r²SCAN with HSE06 band edges run on ordered In0.125Al0.875N [Cm], strontium incorporated on the aluminum sublattice (Sr_Al), an ordered alloy, on the 2a site with 4 N neighbours at a mean 1.91 Å, with chemical potentials relative to the elements of -2.06 eV for Sr and -3.06 eV for Al (remark: not converged with the cell's size; not checked against measurements) finished: formation energy (charge -1, Fermi level at VBM) = 5.53 eV, defect formation energy with E_F halfway between the VBM and CBM = 3.27 eV